First-principles data

[r2SCAN] Zr5Ga3 (I4/mcm), (110) surface: E_surf = 1.83 J m⁻²
[r2SCAN] MgIrO4 (P2/c), (110) surface: E_surf = 0.92 J m⁻²
[r2SCAN] As₃GeInZn (100) surface (Cm): E_surf = 0.68 J m⁻²
[r²SCAN+rVV10] AgInMg₂Se₄ (313̄) surface (Cm): E_surf = 0.54 J m⁻²
[r2SCAN] C₃GaZr₄ (101̄0) surface (P6₃/mmc): E_surf = 1.92 J m⁻²
[r²SCAN+rVV10] AlGaInSb₃ (001) surface (Imm2): E_surf = 0.79 J m⁻²
[r2SCAN] BaGa2GeS6 (P1), (100) surface: E_surf = 0.50 J m⁻²
[r2SCAN] CuF₄₈In₈P₇ (101̄) surface (P1): E_surf = 0.09 J m⁻²
[r2SCAN] Pd5Sn2 (Pnma), (001) surface: E_surf = 1.06 J m⁻²
[r2SCAN] rhombohedral La2NiMnO6 (R-3), (10-11) surface: E_surf = 1.58 J m⁻²
[r²SCAN+rVV10] KTe₂Y (0001) surface (R3̄m): E_surf = 0.52 J m⁻²
[r2SCAN] Sn7SbO16 (Immm), (010) surface: E_surf = 1.10 J m⁻²
[r²SCAN+rVV10] Br₆Cs₂KSb (210) surface (Fm3̄m) (remark: perhaps lowered by a distortion): E_surf = 0.22 J m⁻²
[r2SCAN] Ca4As2S (I-42d), (100) surface (remark: may be polar): E_surf = 1.00 J m⁻²
[r2SCAN] InSe₃Si (0001) surface (P3̄1m): E_surf = 0.03 J m⁻²
[r²SCAN+rVV10] Mn2VO5 (Pnma), (102) surface: E_surf = 0.85 J m⁻²
[r2SCAN] CaO₈Si₂Sr₃ (102) surface (C2/c): E_surf = 1.10 J m⁻²
[r2SCAN] NaSe₄Tl₃ (100) surface (P4/mcc): E_surf = 0.20 J m⁻²
[r2SCAN] CHf₆N₂ (131) surface (C2/m): E_surf = 1.90 J m⁻²
[r²SCAN+rVV10] Ag₂Sc (103) surface (I4/mmm): E_surf = 1.72 J m⁻²
[r2SCAN] F₆MgPb (011̄5) surface (R3̄) (remark: perhaps lowered by a distortion): E_surf = 0.56 J m⁻²
[r2SCAN] B₄Mn₃W (012) surface (Pm): E_surf = 2.58 J m⁻²
[r2SCAN] Mg2HgCdS4 (I-42m), (001) surface: E_surf = 0.48 J m⁻²
[r2SCAN] CaGaGe (0001) surface (P6₃/mmc): E_surf = 0.90 J m⁻²